| Crystal | Symmetry | Case | Method | Result |
|---|---|---|---|---|
| BAs | F-43m | in shear on (111) along [-1-12], other stresses relaxed | r2SCAN meta-GGA | shortest interatomic distance d(B–As) at the highest stress for pairs that were neighbours before straining 1.99 angstrom; d_max(B–As) at peak stress over pairs that are neighbors at zero strain 2.22 angstrom |
| GaAs | F-43m | ordered alloy with B on 1 of 8 Ga sites, neutral Ga7BAs8 cell of symmetry F-43m, in tension along [111], other stresses relaxed | r2SCAN meta-GGA | shortest interatomic distance d(B–As) at the highest stress for pairs that were neighbours before straining 2.17 angstrom; d_max(B–As) at peak stress over pairs that are neighbors at zero strain 2.62 angstrom; shortest interatomic distance d(Ga–As) at the highest stress for pairs that were neighbours before straining 2.43 angstrom; d_max(Ga–As) at peak stress over pairs that are neighbors at zero strain 2.65 angstrom |